Compound & Space group & Case & Functional & Remark & Result \\
\hline
ordered Cd$_{0.25}$Zn$_{0.75}$Te(010) & No. 8 & t$_{film}$ = 4.4 Å & DFT-r2SCAN & - & ionization potential 5.6 eV \\
Mg2 Rh1 & - & (110) slab, ~11 Å thick & DFT-r2SCAN & - & density of states within about 0.2 eV of the Fermi level 0.441 states/eV per atom \\
Cu3 Ga2 Mg1 & No. 194 & - & DFT-r2SCAN & - & lattice constant a 4.157 Å; lattice constant c 11.33 Å; density 6.938 g/cm³; mean distance to the nearest neighbour 2.521 Å; shortest distance between two atoms 2.439 Å \\
P7 Ru12 Sc2 & No. 174 & $\mathrm{V_{Sc}}$[0] (15-fold site), pure-element reservoirs, 42-atom supercell & SG4 & doubtful: it includes the strain energy of another functional's geometry & defect formation energy 5.2 eV \\
Al1 Ta5 W4(101) & No. 123 & t$_{film}$ = 9.6 Å & r²SCAN+SOC & - & density of states within about 0.2 eV of the Fermi level 0.676 states/eV per atom \\
CaTlInPbBr6 & R3 & - & DFT-HSE06 & - & hole mass (harmonic mean over directions) 4.927 m_e; energy of mixing from CaIn2PbBr6 and CaTl2PbBr6 in the R3 structure -0.132 meV/atom \\
Al6 Fe5 Ni1 & No. 65 & - & PBEsol+DMFT & - & largest lasting moment of a d shell in the paramagnet 0.572 μB; largest instantaneous moment of a d shell 1.705 μB; mass enhancement of the quasiparticles 1.665 \\
ZrTiZn4 & F-43m & - & DFT-r2SCAN & - & lattice constant a 7.222 Å \\
Cu1 S8 Sc5 & No. 216 & - & DFT-PBEsol & - & volume 20 Å³ per atom \\
Ca3 In3 Pt2 & No. 157 & $\mathrm{Ir_{Pt}}$, on 1 of 6 sublattice sites & DFT-PBEsol & - & substitution energy 1.3 eV \\
Co4 Ni2 Ru1(100) & No. 107 & t$_{film}$ = 6.3 Å & DFT-PBEsol & - & calculated band gap 0.0 eV \\
Fe1 Zn2(001) & No. 63 & t$_{film}$ = 12.6 Å & DFT-r2SCAN & - & density of states within about 0.2 eV of the Fermi level 0.481 states/eV per atom; spin polarisation near the Fermi level -37.66 %; largest spin moment on one atom 2.978 μB \\
F5 In1 Ti1(010) & No. 44 & t$_{film}$ = 13.4 Å & DFT-PBEsol & - & ionization potential 6.6 eV \\
In1 Sb1 Sn2 Te5 & No. 36 & nanosheet, thickness of 2 layers & r²SCAN+rVV10 & - & ionization potential 4.6 eV \\
PtSn2V2Se10 & Cm & sheet, 1 layer & DFT (LDA) & not the ground state; doubtful & work function 5.6 eV \\
Ag3 Pd1 Sc4(110) & No. 123 & t$_{film}$ = 11.8 Å & optB88-vdW & doubtful: it includes the strain energy of another functional's geometry & surface energy 1.3 J/m² \\
Ge1 S2 & No. 43 & $\mathrm{Pt_{Ge}}$ (site 2 of 2), on 1 of 12 sublattice sites & GAM & doubtful: it includes the strain energy of another functional's geometry & substitution energy 2.4 eV \\
Cu1 O3 Si1 & No. 51 & $\mathrm{Ag_{Cu}}$, on 1 of 8 sublattice sites & rVV10 & not the ground state & substitution energy 1.6 eV \\
Al1 Na1 P2 Se6 & No. 5 & - & MACE-MPA-0+D3(BJ) (machine-learned potential) & - & volume 24 Å³ per atom \\
Cu5 Ni1 Pt2 & No. 55 & $\mathrm{V_{Cu}}$[0] (site 2 of 3), 32-atom host supercell & SOGGA & - & density of states within about 0.4 eV of the Fermi level 0.885 states/eV per atom \\
Cu4 In3 Te8 Tl1 & No. 5 & - & DFT-r2SCAN & doubtful: it includes the strain energy of another functional's geometry & energy of mixing from CuInTe2 and CuTlTe2 in the I-42d structure 0.768 meV/atom \\
ordered Mg$_{0.75}$Cd$_{0.25}$Pt & No. 69 & - & DFT-r2SCAN & - & volume 16 Å³ per atom \\
Hg2MgCd5Te8 & Pm & - & DFT-HSE06 & doubtful: it includes the strain energy of another functional's geometry & energy of formation -0.6 eV per atom \\
Ag1 Cu1 Sr1 & - & (11$\bar{2}$0) slab, ~11 Å thick & DFT-HSE06 & doubtful & density of states within about 0.2 eV of the Fermi level 0.340 states/eV per atom \\
Ag1 Ga1 Mg2 S4 & No. 121 & - & DFT-PBEsol & - & volume 22 Å³ per atom \\
Y2Sc4Ge3O2 & I4/mmm & neutral Y vacancy, 33-atom cell & DFT-r2SCAN & doubtful: the result may have an error that comes from the set-up or the analysis & mean outward shift of the defect site's first shell of neighbours 0.133 Å \\
NaSO2Br & P21/m & (010) surface, 11.0 Å film & OFR2 & doubtful: it includes the strain energy of another functional's geometry & surface energy 0.1 J/m² \\
Pd5 Sc1 Te1 & No. 123 & $\mathrm{I_{Te}}$, on 1 of 4 sublattice sites & optB88-vdW & doubtful: it includes the strain energy of another functional's geometry & substitution energy 0.8 eV \\
Mn2Co2Ni5 & C2/m & - & TM & doubtful: it includes the strain energy of another functional's geometry & energy of formation 0.0 eV per atom \\
Ga1 Ge1 In1 Te3 & No. 156 & - & HSEsol & - & density of states within about 0.4 eV of the Fermi level 0.333 states/eV per atom \\
NiTi2O5 & Cmcm & (001) surface, 9.8 Å film & DFT-HSE06 & - & surface energy 1.3 J/m² \\
ordered MoAs$_{0.75}$P$_{0.25}$ & No. 6 & $\mathrm{Si_{As}}$ (site 1 of 3), on 1 of 12 sublattice sites & DFT-PBEsol & - & density of states within about 0.4 eV of the Fermi level 0.606 states/eV per atom \\